First-principles data

ordered Cd$_{0.5}$Mg$_{0.25}$Zn$_{0.25}$S$_{0.5}$Se$_{0.5}$ (space group Fmm2, #42), -2.4% uniaxial strain along [010]
functional: PBE
strain energy E$_{s}$: 2.632 meV/atom
uniaxial tensile stress (negative in compression): -1.298 GPa